Within r2SCAN+rVV10, NdNaCs2Br6 (Fm-3m) is found to have a VB1–VB2 splitting of 0.00 eV. CsRb$_2$CaBr$_5$ (Immm, No. 71) was studied in r2SCAN+rVV10, where its Cs 5p PDOS per atom integrated over occupied states equals 6.0, its cesium 5p band centre (filled states only, valence band top at zero) equals -6.86 eV, its Rb 4p PDOS per atom integrated over occupied states equals 6.0, its rubidium 4p band centre (filled states only, valence band top at zero) equals -9.22 eV, its Br 4p PDOS per atom integrated over occupied states equals 5.8 and its bromine 4p band centre (filled states only, valence band top at zero) equals -0.99 eV. BaZn$_2$GaAl (I$\bar{4}$m2, No. 119) was studied in r²SCAN, where its R at λ = 450 nm equals 58 %, its R at λ = 550 nm equals 53 %, its R at λ = 633 nm equals 59 % and its R at λ = 650 nm equals 59 %. Within r2SCAN+U, GdTi$_2$O$_5$ (Pbam, No. 55) is found to have an atomic volume of 12 A^3/atom. Ba$_2$Pt$_6$GaB (R$\bar{3}$m, No. 166) was studied in r²SCAN (remark: metallic, and in good metals electrons carry most of the heat), where its Pugh's ratio B/G equals 4.55, its longitudinal sound velocity equals 3.45 km s⁻¹, its transverse wave speed c$_T$ equals 1.42 km s⁻¹, its v$_m$ equals 1.61 km s⁻¹, its T$_{Debye}$ equals 178 K and its minimum lattice thermal conductivity equals 0.48 W/(m K). Within r²SCAN, ordered Ta$_{0.5}$Nb$_{0.5}$Fe$_2$ (F$\bar{4}$3m, No. 216) is found to have an absorption cross section per unit volume of a small sphere in water from 400 to 700 nm of 11 μm²/μm³ and an absorption cross section per unit volume of a small sphere in water from 700 to 1350 nm of 4.0 μm²/μm³. Within r²SCAN, Ba2SrGa (P4/mmm) is found to have an elastic tensor component C$_{11}$ of 34.3 GPa, an elastic tensor component C$_{12}$ of 7.0 GPa, an elastic tensor component C$_{13}$ of 9.2 GPa, an elastic tensor component C$_{33}$ of 20.3 GPa, an elastic tensor component C$_{44}$ of 9.9 GPa and an elastic tensor component C$_{66}$ of 11.1 GPa. NaTiCl$_2$F$_2$ (C2/c, No. 15) was studied in r2SCAN+U shifted to the HSE06 gap, where its n(0) equals 1.64, its high-frequency dielectric constant equals 2.70, its 589 nm refractive index equals 1.67, its double refraction at long wavelengths equals 0.060, its birefringence at a wavelength of 589 nm equals 0.072 and its Abbe number (ν$_d$) equals 33.